First-principles data

r2SCAN+rVV10 run on SO2 adsorbate on Si(111) with a complete Si–H termination layer, molecular adsorption, coverage 0.87 nm⁻² finished: net charge of the adsorbed species by Bader partitioning = -0.05 e, E_vac(after adsorption) − E_vac(before adsorption) = -0.05 eV
rev-vdW-DF2 run on MoF6 adsorbed on Mo(110) precovered with 10.7 H per nm², 1.12 nm² cell (remark: a bond is so stretched that an adsorbate may be little more than its pieces; an adsorbed state may be short-lived; a ligand has nearly left the adsorbed molecule) finished: net charge of the adsorbed species by Bader analysis = -1.90 e, change in surface work function after adsorption = 0.91 eV, upper end of the adsorbate's harmonic vibrational spectrum = 649 1/cm
rev-vdW-DF2 run on Rh(cod) adsorbed on Rh(111), cod: 1,5-cyclooctadiene finished: net charge of the adsorbed species by Bader analysis = 0.26 e, work function change upon adsorption at one adsorbate per 1.01 nm² = -1.12 eV, upper end of the adsorbate's harmonic vibrational spectrum = 3018 1/cm
r2SCAN+rVV10 run on adsorbed SiCl2 on the hydroxylated (-111) surface of monoclinic HfO2, with 2.3 terminal and 2.3 bridging OH groups per nm², molecular adsorption, coverage 0.76 nm⁻² (remark: at best metastable, as a reacted form is lower in r2SCAN+rVV10) finished: net charge of the adsorbed species by Bader partitioning = 0.08 e, E_vac(after adsorption) − E_vac(before adsorption) = 0.73 eV
r2SCAN+rVV10 run on Hf(OEt)4 adsorbed on dried amorphous SiO2, with strained, exposed Si and 1.4 free OH per nm², coverage 0.34 per nm², intact (remark: one small patch, and a learned potential made the glass; the surface is metastable, as it has a lower form; at best metastable, as a reacted form is lower in r2SCAN+rVV10) finished: net charge of the adsorbed species by Bader partitioning = -0.04 e, E_vac(after adsorption) − E_vac(before adsorption) = -0.77 eV
r2SCAN+rVV10 run on F atom adsorbed on a clean rutile TiO2(110) slab, coverage of 0.87 × 10¹⁴ cm⁻² (remark: a self-trapped state could be lower; the gap nearly closes, so it's sensitive to the cell and method) finished: net charge of the adsorbed species by Bader partitioning = -0.59 e, E_vac(after adsorption) − E_vac(before adsorption) = 0.56 eV, size of the Hirshfeld-partitioned spin moment on the adsorbed species = 0.00 μ_B
rev-vdW-DF2 run on CH3CH2CH on the (0001) surface of ruthenium finished: net charge of the adsorbed species by Bader analysis = -0.38 e, work function change upon adsorption at one adsorbate per 1.02 nm² = -0.49 eV, upper end of the adsorbate's harmonic vibrational spectrum = 3014 1/cm
rev-vdW-DF2 run on CHCHCHCHCH adsorbed on the (10-12) facet of NbSi2 with Si as the terminating layer finished: net charge of the adsorbed species by Bader analysis = -2.03 e, work function change upon adsorption at one adsorbate per 1.53 nm² = -0.47 eV, upper end of the adsorbate's harmonic vibrational spectrum = 3031 1/cm
rev-vdW-DF2 run on NCO adsorbed on Cu(111) finished: net charge of the adsorbed species by Bader analysis = -0.58 e, work function change upon adsorption at one adsorbate per 0.9 nm² = 0.29 eV, upper end of the adsorbate's harmonic vibrational spectrum = 2206 1/cm
r2SCAN+rVV10 run on CF4/α-Al2O3(0001) (clean surface), molecular adsorption, coverage 0.73 nm⁻² finished: net charge of the adsorbed species by Bader partitioning = -0.02 e, E_vac(after adsorption) − E_vac(before adsorption) = -0.35 eV
rev-vdW-DF2 run on H2 adsorbed on Al/Ni-terminated NiAl(110) precovered with 12.8 Al per nm², 0.94 nm² cell finished: net charge of the adsorbed species by Bader analysis = -0.02 e, change in surface work function after adsorption = -0.01 eV, upper end of the adsorbate's harmonic vibrational spectrum = 4270 1/cm
r2SCAN+rVV10 run on W(CO)6 on the clean TiN(111) surface, Ti-terminated, molecular adsorption, coverage 1.08 nm⁻² (remark: the slab's magnetism is unchecked; the slab's magnetism is probably much exaggerated) finished: net charge of the adsorbed species by Bader partitioning = -6.18 e, Φ(with adsorbate) − Φ(without adsorbate) = 0.51 eV
r2SCAN+rVV10 run on H2O/Ge(100)-(2×1) with SH and H on opposite ends of each dimer and every SH on the same side of the row, molecular adsorption, coverage 0.78 nm⁻² finished: net charge of the adsorbed species by Bader partitioning = -0.03 e, E_vac(after adsorption) − E_vac(before adsorption) = -0.15 eV
r2SCAN+rVV10 run on NH3 on the clean WC(0001) surface, W-terminated, molecular adsorption, coverage 1.14 nm⁻² finished: net charge of the adsorbed species by Bader partitioning = 0.06 e, Φ(with adsorbate) − Φ(without adsorbate) = -0.99 eV
r2SCAN+rVV10 run on NH2 on unpassivated, bare Ni(111), molecular adsorption, coverage 1.20 nm⁻² finished: net charge of the adsorbed species by Bader partitioning = -0.40 e, Φ(with adsorbate) − Φ(without adsorbate) = -0.48 eV, size of the Hirshfeld-partitioned spin moment on the adsorbed species = 0.06 μ_B